* gas-phase reaction BiCl2(SMe) → BiCl2 + SMe: PBE0-D3(BJ) r(Bi-S), leaving ligand, reactant geometry 2.480 angstrom, summed Wiberg-Mayer bond order to the departing ligand 1.00, k_rel (relaxed force constant) of the bond undergoing dissociation 175 N/m, Bader charge of the leaving ligand in the reactant -0.31 e, electronic bond dissociation energy without fragment relaxation 245 kJ mol⁻¹